Computed values

Q: What does r2SCAN meta-GGA give for B19 IrMo?
A: The relative increase in electrical resistivity with temperature at 300 K is 0.37 % per K, the resistivity ρ at T = 77 K is 1.5 μΩ cm, the 300 K resistivity of a 8 nm line along the most conductive of the three axes is 18 μΩ cm, the current-weighted average electron MFP ⟨ℓ⟩ at 300 K is 7.2 nm, the τ$_{Drude}$ (300 K) is 8.7 fs and the electronic contribution to the thermal conductivity at 300 K (Wiedemann–Franz law) is 64 W/mK.

Q: What does r2SCAN+rVV10 give for BeI2 in I41/acd (at 300 K)?
A: The third-order anharmonic force in classically sampled thermal configurations as a percent of the harmonic force is 19, the % of heat-carrying phonon scattering from 4ph processes is 9 and the percentage contribution of tunneling to thermal conductivity is 20.

Q: What does r2SCAN meta-GGA give for triclinic CaSi$_2$O$_5$?
A: The position of the strongest Raman peak is 651 1/cm, the % of total integrated Raman intensity in the dominant peak is 8, the scattering efficiency of the strongest Raman line is 7.9 ×10⁻⁹ per cm per sr, the total Raman efficiency S$_{tot}$ is 96 ×10⁻⁹ per cm per sr and the Tr(ε$_∞$)/3 is 3.05.

Task: estimate the r2SCAN meta-GGA result for CdZnTe2 in P-4m2.
Answer: E$_g$ at 300 K (r2SCAN+rVV10) 1.26 eV

Q: What does r2SCAN meta-GGA give for ceria (CeO2) in Fm-3m?
A: The hole Fröhlich coupling constant is 1.9 and the dimensionless Fröhlich coupling strength for conduction electrons is 3.6.

Task: estimate the HSE06 with spin–orbit coupling result for conduction-band electrons in monoclinic Sn$_5$O$_6$ in #14.
Answer: Seebeck coefficient (1e+18 cm⁻³ doping, 300 K) -505 μV/K, Seebeck coefficient (1e+19 cm⁻³ doping, 300 K) -309 μV/K, Seebeck coefficient (1e+20 cm⁻³ doping, 300 K) -131 μV/K and Seebeck coefficient (1e+21 cm⁻³ doping, 300 K) -36 μV/K

Task: estimate the r2SCAN with spin–orbit coupling result for p-type carriers in tetragonal In$_3$CuP$_2$S$_2$ in #115 (remark: The undoped crystal's own electrons and holes change the coefficient by 10 μV/K or more up to 10¹⁸ per cm³ at 300 K, up to 10¹⁹ at 600 K and up to 10²⁰ at 900 K, and the second set's often at heavier doping and lower temperature too. Those values, of which some even have their sign reversed, hang on the gap, and on giving electrons and holes the same relaxation time. r2SCAN usually makes a gap too narrow. HSE06 gives these bands a gap of 1.02 eV).
Answer: Seebeck coefficient (1e+18 cm⁻³ doping, 600 K) -178 μV/K, Seebeck coefficient (1e+19 cm⁻³ doping, 600 K) 246 μV/K, Seebeck coefficient (1e+20 cm⁻³ doping, 600 K) 316 μV/K and Seebeck coefficient (1e+21 cm⁻³ doping, 600 K) 144 μV/K

Task: estimate the r2SCAN meta-GGA result for trigonal WAgSbO$_6$ in #163.
Answer: strongest infrared line wavenumber 472 1/cm, intensity of the strongest infrared line 3301 km/mol, infrared intensity sum 8406 km/mol and maximum polar-mode LO frequency ω$_{LO}$ 688 1/cm